Computed values

Compound  Symmetry  Case  Theory  Remark  Result
low-density a-InGaZnO₄ (ρ = 4.75 g/cm³)  -  O atom (neighbours Ga at 1.85 Å (which has 5 O), Ga at 1.90 Å (5 O), Ga at 1.91 Å (5 O)), defect-free, quenched sample 5, 1 eV broadening, energy scale calibrated to ZnO's measured peak  LAK with a full core hole on r2SCAN geometries  such values missed their lab check; a learned potential made the glass  photon energy at which the O K-edge absorption cross section first reaches 0.25 Mb 532.95 eV; centroid energy of the O K-edge absorption spectrum between 528 and 548 eV 539.12 eV; energy position of peak 1 of 3 in the O K-edge X-ray absorption near-edge structure 534.9 eV; O K-edge NEXAFS peak energy (2nd peak out of 3) 536.9 eV; photon energy at the 3rd of 3 O K-edge absorption maxima 546.4 eV
monoclinic ZrO2  P21/c  Nb on Zr's site next to interstitial F, charge +1, spin 1/2, about C1 symmetry, nucleus: F with 2 O at 2.11 to 2.36 Å and 3 Zr at 2.25 to 2.44 Å, part of the defect, 2.11 Å from the atom with the most spin  PBEsol on HSE06 geometries  a lower, rearranged state exists; in a test radical the isotropic part was over 25% off the all-electron value  isotropic part of the fluorine-19 hyperfine coupling 231 MHz; ¹⁹F axial hyperfine parameter (A∥ − a_iso)/2 192 MHz
outward diffusion of O at the Co/Si-terminated CoSi(100) surface  -  the most weakly bound atom of an adsorbed layer of 5.1 O atoms/nm² (4 per cell), with the others left on the surface, from its most stable site up to 2.15 Å deep to that on the surface  rev-vdW-DF2  not checked against measurements; the saddle leads to a state with another adatom moved  overall activation barrier Ea (not ZPE-corrected) 0.18 eV
amorphous GaZnO_x (Ga/Zn = 1/2)  -  Zn atom (bonded to 3 O; 3.90 Å from the defect) at interstitial H (charge -1; as H on metal; nearest metals Zn at 1.6 Å, Zn at 1.7 Å, Zn at 2.9 Å, Zn at 3.1 Å and Ga at 3.2 Å)  r²SCAN  not checked against measurements; a learned potential made the glass; usually not the lowest form at this charge; without the cell's charged background, about 0.2 eV higher per unit of positive charge; with the core hole its sign may differ  ΔEB(Zn 1s, initial state) with respect to the pristine-film Zn average 0.37 eV; Zn 1s BE shift (initial state only, same atom, defective minus pristine) -0.14 eV
Al-substituted Si dangling bond back-bonded to two C and one N near the interface between nitrided SiO₂ and 4H-SiC(112̄0)  -  0.7 Å into the 4H-SiC from interface 2  HSE06  one site in one model; one charge is only metastable; this method missed its lab check  thermodynamic charge-state transition energy (+1/0) measured from the valence band top of 4H-SiC -1.59 eV; thermodynamic charge-state transition energy (0/-1) measured from the valence band top of 4H-SiC 3.23 eV
amorphous InZnO_x (In/Zn = 5/1)  -  Zn atom (bonded to 4 O; 3.92 Å from the defect) at an O vacancy holding one H (charge -1; as H on metal; the missing O was bonded to 4 In; nearest metals In at 1.7 Å, In at 2.4 Å, In at 2.4 Å, In at 2.8 Å and Zn at 3.4 Å)  r²SCAN  not checked against measurements; a learned potential made the glass; metals trap two of the electrons, and in HSE06 such forms are almost never as stable as charge +1; without the cell's charged background, about 0.2 eV higher per unit of positive charge; with the core hole its sign may differ  ΔEB(Zn 1s, initial state) with respect to the pristine-film Zn average 0.22 eV; Zn 1s BE shift (initial state only, same atom, defective minus pristine) 0.04 eV
wurtzite AlN  -  complex formed by oxygen on the nitrogen site and hafnium on the aluminum site (O_N–Hf_Al), charge 0, Cs symmetry, atom: the defect's O, with 3 Al and 1 Hf as neighbours  r²SCAN  -  on-site force constant along the stiffest axis (all other atoms fixed) 28.7 eV/Å²; middle eigenvalue of the on-site force-constant matrix with all other atoms held fixed 20.0 eV/Å²; self-force constant along the softest principal axis with the rest of the lattice frozen 10.0 eV/Å²
monoclinic Ga₂O₃  -  sulfur on the oxygen site (S_O), charge +1, spin 1/2, on the O site with 3 Ga at a mean 1.91 Å, about C1 symmetry, nucleus: Ga with 5 O at 1.92 to 2.12 Å and 1 S at 2.32 Å, 2.32 Å from the atom with the most spin  PBEsol on HSE06 geometries  this charge is never the stable one  atomic spin population (Voronoi partitioning) 0.000 electrons
Hf/Pt(100), single adatom at a close-packed step  -  -  RPBE  the same calculation in r2SCAN+rVV10 missed its lab check on metal adatoms; the adatom is metastable, as it's lower once it enters or rearranges the surface  step-foot adsorption energy, E_ads = E(slab+atom) − E(slab) − E(atom) -8.822 eV
InAs:Hf (F-43m, N_Hf = 5.6×10²⁰ cm⁻³, 3.12% of In sites)  -  periodic array of neutral dopants, at the undoped r2SCAN+rVV10 lattice, no spin-orbit coupling  TASK on r2SCAN geometries  not checked against measurements; dopant states pin the Fermi level, so the carrier count is an estimate  mean energy of the majority-spin Hf d level in the conduction band above the valence band edge 1.78 eV; lower edge of the majority-spin Hf d band in the conduction band relative to the VBM 1.71 eV; top of the spin-majority Hf d-derived band in the CB, measured from the VBM 1.89 eV; occupancy of the majority-spin Hf d-like state in the CB 31 %; PDOS weight on Hf of the majority-spin Hf-d conduction-band level 60 %
*SiCl₂N(CH₃)₂ → *SiClN(CH₃)₂ + *Cl on Mo₅Si₃(110) (Si-terminated)  -  -  optB88-vdW//rev-vdW-DF2  not checked against measurements  reaction energy relative to isolated adsorbed species, without coadsorbate interactions -0.49 eV
HfB2  P6/mmm  Ta migration by the interstitial mechanism  RPBE on r2SCAN geometries  not checked against measurements  energy of the true interstitial relative to the lowest-energy configuration, in which it occupies a host site 0.00 eV
ScF₃(100), fivefold site  -  reaction Sc(OH)2* + F* + H2O(g) → Sc(OH)3* + HF(g) at a top Sc atom (originally bonded to 5 F), 1.62 nm² cell  HSE06-D3(BJ)//r2SCAN+rVV10  not checked against measurements; includes a rearrangement of the surface  ΔE of ligand uptake 0.58 eV
α-cristobalite SiO2(101) with 4.9 single silanols per nm²  -  reaction Si-O-H* + SiMe3(NMe2) → Si-O-SiMe3* + HNMe2 (next cycle's ligand exchange; following O-H* + SiCl4 → O-SiCl3* + HCl and then O-SiCl3* + H2O → O-SiCl2(OH)* + HCl and then O-SiCl2(OH)* + H2O → O-SiCl(OH)2* + HCl and then O-SiCl(OH)2* + H2O → O-Si(OH)3* + HCl; the grafted Si is bonded to one O of the surface), 1.63 nm² cell  r2SCAN+rVV10  not checked against measurements  reactant Ead (negative for exothermic adsorption) -0.97 eV; reaction energy with reactants and products at infinite separation -0.99 eV; final-state energy with the by-product desorbed, referenced to the isolated reactants (best site found) -1.06 eV; reaction energy from isolated reactants to adsorbed products (before desorption) -1.33 eV; desorption energy of the gas-phase product 0.34 eV
Langmuir–Hinshelwood step acac(a) + NH₃(a) → Hacac(a) + NH₂(a) over Rh(100)  -  Hacac: acetylacetone (enol), acac: acetylacetonate  r2SCAN+rVV10//rev-vdW-DF2  not checked against measurements  reaction energy relative to isolated adsorbed species, without coadsorbate interactions -0.24 eV
layered hexagonal (held flat) AlN with As on 8.33% of the anion sites  -  stress-free, Al48N44As4 cell  r²SCAN  not checked against measurements  energy relative to the wurtzite phase 352.9 meV per formula unit
clean W(110)  -  C atom (bonded to 3 H and C; one of 2 alike) of intact adsorbed SiMe3(NEt2), coverage 0.88 per nm²  RPBE ΔSCF on r2SCAN+rVV10 geometries  not checked against measurements; the hole is probably overscreened in this small cell; a charge-transfer final state, so the main line may lie higher  core-level C 1s binding-energy shift (relative to C bonded to 3 H and C in gaseous SiMe3(NEt2), after adding the adsorbate-free surface's work function) -0.03 eV
reaction Ru(cymene)(tmm)* + O* → Ru(tmm)* + cyclo[C(CH(CH3)2)CH(O)CHC(CH3)CHCH]* on Ru(0001) precovered with 7.5 O per nm²  -  1.59 nm² cell, cymene: p-cymene, tmm: trimethylenemethane  optB88-vdW//rev-vdW-DF2  the same calculation in rev-vdW-DF2 missed its lab check on clean surfaces' barriers; the clean surface's value is doubtful; only an estimate, as no saddle converged; the clean surface's cell may differ in width; it binds differently on the clean surface  transition-state energy relative to that on the clean surface, both referenced to the gas phase 1.07 eV
a shorted capacitor of tetragonal (P42/nmc) HfO2 (100) between Rh(110) electrodes  -  8 cation planes thick, clamped to the polar phase's lattice, pseudocubic indices, fourfold axis in the plane along the polar phase's long axis, fcc Rh strained to fit the film, abrupt single-domain model  LDA on r2SCAN+rVV10 geometries  not checked against measurements  out-of-plane electric field strength in the film 0.9 MV/cm
zinc-blende GaP  #216  manganese on the gallium site (Mn_Ga), charge 0, spin 2, about C3v symmetry, nucleus: P with 3 Ga at 2.34 to 2.35 Å and 1 Mn at 2.40 Å, 2.4 Å from the atom with the most spin, mean of 3 alike  HSE06  -  atomic spin population (Voronoi partitioning) -0.026 electrons; s-orbital spin population in the atom's PAW sphere -0.002 electrons; integrated p spin density inside the atomic PAW sphere -0.043 electrons; d contribution to the site's PAW-sphere spin magnetisation 0.007 electrons
clean Ir(111)  -  recoil ejection of Ir from the surface, kick along the outward normal to the Ir atom, which has 9 Ir-Ir bonds to the surface and is outermost, 0.76 nm² cell at 0 K, one trajectory after a recoil of 9.783 eV  r2SCAN molecular dynamics  -  Ir height change z(190.19 fs) − z(0) 3.53 Å; Ir height change z(250.19 fs) − z(0) 4.01 Å
first intermediate in the aqueous cleavage of the Si-Si bond of Si(OH)-Si at a corner of a ten-atom cage cut from silicon and capped with H, as on a (111) face (a cluster model of silicon) by HF2⁻ with NH4⁺  -  3 further explicit waters, etchant at 1 mol/L, its parts already together, associative path; at this point: adduct  ωB97M-V/SMD//B3LYP-D4  -  Si-Si Wiberg bond order (bond to the leaving group) 0.77; intrinsic atomic orbital partial charge on the central silicon atom 0.80 e; partial charge on the leaving silicon from intrinsic atomic orbital analysis 0.04 e; new-bond Si–F Wiberg index 0.34
cubic BaF₂  #225  (100) cleavage, fluorite-type structure, a cut that shares one atomic plane's atoms between the two sides, with F outermost on both sides  PBEsol on rescaled r2SCAN geometries  not checked against measurements  relaxed work of separation W_sep in the 1×1 surface cell (both surfaces combined) 1.367 J/m2
cubic In₃AlAs₄  #215  lithium on the indium site (Li_In), an ordered alloy  r2SCAN+rVV10 with HSE06 band edges  spin-orbit coupling matters here, and is left out; may be too deep; only probably shallow  (0/-1) acceptor level above the valence band 0.04 eV; (0/-1) acceptor level below the conduction band 0.99 eV